| formula | space group | theory | volume per atom [Å^3/atom] |
|---|---|---|---|
| ordered W$_{0.75}$Mo$_{0.25}$O$_{3}$ | #8 | CHGNet 0.3.0 (machine-learned potential) | 14.5 |